{"compound": "dipotassium diselenide (K2Se2)", "space_group": "P-62m", "method": "r²SCAN+rVV10 and r²SCAN", "average longitudinal optical (LO) phonon energy [meV]": 19}
{"compound": "ScLa3S6", "space_group": "Pnnm", "method": "r2SCAN meta-GGA", "average longitudinal optical (LO) phonon energy [meV]": 36}